Compound & Space group & Case & Theory & Remark & Result \\
\hline
CuPd(1 1 0) & Pm-3m, no. 221 & slab thickness 16.9 Å, 1×1 surface unit cell, geometry optimized, interplanar distance at the cut 2.11 Å, mixed Cu/Pd termination on both faces, uppermost Pd atom & r²SCAN & - & outward displacement from the bulk site -0.02 Å; lateral displacement from the bulk site 0.00 Å; Bader charge -0.25 e; shortest Pd-Cu distance 2.561 Å \\
the gas-phase protolysis Ti(CH3)Cl3 + HI → TiCl3I + CH4 & - & - & r2SCAN-D4//ωB97X-D3(BJ) & the same calculation in ωB97M-V missed its lab check on transition metals' reaction enthalpies & reaction enthalpy at 298 K -156.9 kJ/mol \\